Simulation summary

formula, space group, theory, calculated bandgap [eV]
FeRbF₆, R3̄m, RS-DDH, 5.82
Pt₃S₄O₂, R3, r2SCAN+D3(BJ), 1.03
Na3TeF, Pm-3m, HSE12+SOC, 3.42
Ga₂InAsP₂, I4̄m2, WC, 0.66